Simulation summary

## ordered Cd<sub>0.6</sub>Hg<sub>0.4</sub>Se (space group No. 160), Cu on the Cd site (Cu<sub>Cd</sub>) (site 3 of 3), x_Cu = 8.33%
BLYP+D3 results
remark: doubtful
net spin magnetization integrated over the cell: 0.473 Bohr magnetons
maximum spin magnetic moment on a single atom: 0.124 Bohr magnetons

## Rb<sub>2</sub>Ag<sub>2</sub>HfS<sub>4</sub> (space group No. 21)
PBEsol results
computed widest gap in the density of states around E<sub>F</sub>: 1.866 eV
computed occupied-unoccupied gap: 1.866 eV

## MnCuSn2S6 (space group Pm)
vdW-DF results
remark: doubtful: it includes the strain energy of another functional's geometry
mixing energy relative to CuSnS<sub>3</sub> and MnSnS<sub>3</sub> in the P21/m structure: -14.14 meV/atom

## BaCaTi<sub>2</sub>O<sub>6</sub> (space group No. 99)
PBEsol results
remark: doubtful
orientationally averaged effective hole mass (harmonic average): 1.415 m0

## BaAg2Sn2 (space group Fmmm)
r2SCAN+SOC results
computed E<sub>g</sub>: 0.00 eV

## Ba<sub>2</sub>ZnBi<sub>2</sub> (space group No. 72)
PBEsol results
formation energy: -0.78 eV per atom

## ordered Ga<sub>0.4</sub>Al<sub>0.6</sub>(10-11) (space group No. 166), film thickness 7.5 Å
vdW-DF-C09 results
remark: doubtful: it includes the strain energy of another functional's geometry
surface energy γ: 0.96 J/m2

## Co<sub>2</sub>PtNi<sub>2</sub>, (10-11) surface slab, thickness: approx. 9 Å, indexing: ordered cell
TM results
magnetic moment per atom: 1.08 μ_B/atom

## HfSnS<sub>4</sub> (space group No. 26), 2D sheet, 3-layer slab
vdW-DF-cx results
computed smallest direct gap: 0.897 eV

## AgPb2ClBr4 (space group C2/m), (100) surface, 11.9 Å film
r²SCAN results
conduction band minimum below the vacuum level: 4.25 eV

## Zr2HfNbSi4Bi4 (space group I4mm)
PBEsol results
density of electronic states g(E) within roughly 0.4 eV on either side of the Fermi level: 0.387 states/eV per atom
mixing energy relative to ZrNbSi<sub>2</sub>Bi<sub>2</sub> and ZrHfSi<sub>2</sub>Bi<sub>2</sub> in the P4mm structure: 1.763 meV/atom

## Ti<sub>3</sub>Mo<sub>2</sub>Zn, (101) surface slab, approximately 9 Å thick, {310} in cubic notation
HSE06 results
density of electronic states g(E) within roughly 0.2 eV on either side of the Fermi level: 0.725 states/eV per atom

## Ba<sub>2</sub>MgB<sub>2</sub>S<sub>6</sub> (space group No. 12)
HISS+SOC results
average electron effective mass: 0.73 m0

## In3Ga2As4Sb (space group R3m), (11-20) surface, 4.2 Å film
HSE06 results
ionization energy: 5.53 eV

## Mg2YAg (space group F-43m), (110) surface, 7.4 Å film
HSEsol+SOC results
remark: doubtful: it includes the strain energy of another functional's geometry
surface energy γ: 1.01 J/m2

## ordered Ta<sub>0.5</sub>Nb<sub>0.5</sub>N (space group No. 187)
r²SCAN results
average volume per atom: 10.8 Å³ per atom

## Cr<sub>2</sub>CoB<sub>2</sub> (space group No. 127)
r²SCAN results
average volume per atom: 8.9 Å³ per atom

## Mg<sub>6</sub>ZnAl (space group No. 12), Sn on the Zn site (Sn<sub>Zn</sub>), substituted fraction x = 1/4
PBEsol results
density of electronic states g(E) within roughly 0.4 eV on either side of the Fermi level: 0.386 states/eV per atom

## Ga4N3As (space group Cm), Mg substituting for Ga (next to 3 N), 1 in 16
OFR2 results
density of electronic states g(E) within roughly 0.4 eV on either side of the Fermi level: 0.063 states/eV per atom

## Mn5Al (space group Cmmm), (100) surface, 7.8 Å film
PBEsol results
remark: doubtful
density of electronic states g(E) within roughly 0.2 eV on either side of the Fermi level: 1.136 states/eV per atom
degree of spin polarisation around E<sub>F</sub>: 29.42 %
maximum spin magnetic moment on a single atom: 3.396 Bohr magnetons

## LaPd<sub>4</sub>In<sub>2</sub> (space group No. 139)
rSCAN results
density of electronic states g(E) within roughly 0.4 eV on either side of the Fermi level: 0.408 states/eV per atom

## YTaCo<sub>4</sub>B<sub>4</sub> (space group No. 123), neutral vacant B site (Va<sub>B</sub>) (5-fold site), periodic cell with 40 atoms
PBEsol results
density of electronic states g(E) within roughly 0.4 eV on either side of the Fermi level: 0.620 states/eV per atom

## Ca<sub>3</sub>SiO<sub>5</sub> (space group No. 186)
DD-r2SCANH results
computed widest gap in the density of states around E<sub>F</sub>: 6.071 eV
computed occupied-unoccupied gap: 6.071 eV

## Ca<sub>2</sub>Pd<sub>6</sub>Sn(0001) (space group No. 164), film thickness 17.9 Å
LDA results
remark: doubtful: it includes the strain energy of another functional's geometry
surface energy γ: 1.25 J/m2

## SrLa2P (space group R3m), (11-20) surface, 4.1 Å film
r²SCAN results
surface energy γ: 0.74 J/m2

## wurtzite GaN (space group P63mc), V substituting for Ga, 1 in 24
LDA results
remark: doubtful: it includes the strain energy of another functional's geometry
substitution energy E<sub>sub</sub>: 0.79 eV

## Ta<sub>6</sub>WC<sub>7</sub>(0 0 1) (space group No. 12), film thickness 13.9 Å
SevenNet-0 (machine-learned potential) results
surface energy γ: 2.15 J/m2

## PbSn<sub>3</sub>Te<sub>4</sub> (space group No. 65), neutral Te antisite on the Sn site (Te<sub>Sn</sub>) (site 2 of 2), periodic cell with 32 atoms
HSE06 results
computed occupied-unoccupied gap: 0.000 eV

## Ba<sub>2</sub>CrNbO<sub>6</sub> (space group No. 225)
rSCAN results
remark: not the ground state
maximum spin magnetic moment on a single atom: 2.778 Bohr magnetons

## Ta<sub>3</sub>TiRu<sub>4</sub>Ni<sub>4</sub>Pt<sub>4</sub> (space group No. 71)
MACE-MPA-0 (machine-learned potential) results
transverse sound velocity v<sub>t</sub> of the polycrystalline aggregate: 2.965 km s⁻¹
Θ<sub>D</sub> (elastic): 406.1 K

## MoPAs (space group No. 12), Se on the P site (Se<sub>P</sub>), substituted fraction x = 1/12
r²SCAN results
density of electronic states g(E) within roughly 0.4 eV on either side of the Fermi level: 0.305 states/eV per atom

## ordered Zr<sub>0.5</sub>Ti<sub>0.5</sub>Te<sub>2</sub> (space group No. 10)
rVV10 results
density of electronic states g(E) within roughly 0.4 eV on either side of the Fermi level: 0.493 states/eV per atom